DFT results

## am-InGaZnO4, Zn atom (bonded to 4 O; to 5 O without the defect; 3.73 Å from the defect) at interstitial H (charge -1; as H on metal; nearest metals Zn at 1.7 Å, In at 1.8 Å, Zn at 2.8 Å, In at 2.8 Å and Ga at 2.9 Å)
HSE06 on r²SCAN geometries results
remark: such values missed their lab check; a learned potential made the glass; usually not the lowest form at this charge; the sign means little, as η is near 1
⁶⁷Zn C_Q: -29.9 MHz